First-principles data

| compound | case | method | remark | segregation energy from the same sort of site in bulk RuAl (negative if bound) at the most stable site [eV] |
|---|---|---|---|---|
| Ta on the Al site at the Σ3 (112)[1-10] symmetric tilt grain boundary of CsCl-type RuAl | GB solute coverage = 1.15 atoms nm⁻² | DFT-PBEsol | not checked against measurements | -0.20 |